Calculated properties

(010) N2OTaY surface (Pmc2_1, No. 26), slab thickness = 6.1 Å by HISS+SOC (remark: doubtful: it includes the strain energy of another functional's geometry) → surface energy γ 0.84 J/m^2
Sr2Au4Al3Ge (P-4m2), neutral Al vacancy (4-fold site), 40-atom cell, from the pure elements by PBEsol → E_form 0.77 eV
NiAs-type ScTe (P63/mmc), Mo substituting for Sc, 1 in 24 by TM → electronic density of states near the Fermi level (within about 0.4 eV) 0.792 states/eV per atom
Cd5Se6Zn (P1, No. 1), neutral Se-site vacancy (VSe) (site 5 of 6), 24-atom simulation cell, with respect to the elemental phases by PBEsol → E_form 2.57 eV
hexagonal BCdLiO3, Cd-site In (InCd), 1 of 6 replaced by TASK (remark: doubtful) → total spin moment per cell 0.481 μ_B, highest spin magnetic moment among all atomic sites 0.165 μ_B
CaMg2Zn9 (C2/m), (100) surface, 12.7 Å film by PBEsol → computed E_gap 0.00 eV
Fe3O12RuSr4 (P4/mmm, No. 123), neutral antisite Ru on the Fe sublattice (RuFe) (site 1 of 3), supercell of 40 atoms by optPBE-vdW (remark: doubtful: the cells may be in different spin or electronic states, so their differences needn't come from the stated change) → electronic density of states near the Fermi level (within about 0.4 eV) 0.483 states/eV per atom, spin polarization near the Fermi level 28.84 %, total spin moment per cell 25.34 μ_B
Co3Cu3S8 (R-3m) by PBEsol+DMFT → maximum dynamically screened moment of a d shell in the paramagnetic state 0.065 μ_B, maximum short-time (τ = 0) d-shell moment 1.307 μ_B
4H-AgI, atomically thin sheet, 1L by LDA → ionization energy 5.85 eV
La2Lu2O9Y2 (P-3m1, No. 164) by HSE06 → computed widest DOS gap near the Fermi level E_F 5.405 eV, computed energy separation between the highest filled and lowest empty states 5.405 eV
(010) Cu5Pt7 surface (C2/m, No. 12), slab thickness = 4.0 Å by PBEsol → surface energy γ 2.32 J/m^2
AgAlY (P31m, No. 157), Ag-site Ni (NiAg) (next to 6 Al and 3 Y), 1 of 9 replaced by LDA → electronic density of states near the Fermi level (within about 0.4 eV) 0.624 states/eV per atom
(100) AlCuPd2 surface (I4/mmm, No. 139), slab thickness = 8.0 Å by r²SCAN → work function 4.64 eV
Ba6ZnIn3Ge4 (C2) by HSE06 (remark: doubtful: it includes the strain energy of another functional's geometry) → ΔE_mix vs. Immm Ba3Zn2Ge2 and Immm Ba3In2Ge2 -2.291 meV/atom
(010) Br3K2Tl surface (Immm, No. 71), slab thickness = 16.3 Å by SCAN (remark: doubtful: it includes the strain energy of another functional's geometry) → surface energy γ 0.13 J/m^2
Pd3Sc2Zr (P4/mmm, No. 123), neutral Pd-site vacancy (VPd) (8-fold site), 24-atom simulation cell, with respect to the elemental phases by MACE-MPA-0 (machine-learned potential) → E_form 2.33 eV
AlIn2 (C2/c, No. 15), Al-site Cd (CdAl), 1 of 8 replaced by BLYP (remark: doubtful) → electronic density of states near the Fermi level (within about 0.4 eV) 0.406 states/eV per atom
Ti4GeC2Bi (P-6m2) by PET-OMat-S (machine-learned potential) → elastic stiffness coefficient c44 72.07 GPa, VRH Poisson's ratio 0.255, polycrystalline P-wave velocity 5.643 km s⁻¹, speed of sound (shear waves, polycrystal) 3.235 km s⁻¹, θ_D from elastic constants 435.6 K
Zr2PdAu3 (P4mm) by HSE06 → electronic density of states near the Fermi level (within about 0.4 eV) 0.278 states/eV per atom
CoGePtSi (Pmc2_1, No. 26), Co-site Ni (NiCo), 1 of 8 replaced by optPBE-vdW → electronic density of states near the Fermi level (within about 0.4 eV) 0.287 states/eV per atom
AlCl6Sc (R3, No. 146), atomically thin sheet, 1L by rev-vdW-DF2 → EA 4.35 eV
Hf4CuP (P4/mcc), Zn substituting for Cu, 1 in 4 by HSE06 → substitution energy E_sub -0.23 eV
AsBiNa2Rb4 (C2/m, No. 12) by MACE-MPA-0 (machine-learned potential) → bulk elastic modulus 10 GPa
(010) C3Cr2Y2 surface (C2/m, No. 12), slab thickness = 8.4 Å by rMS-RPBEl → work function 3.24 eV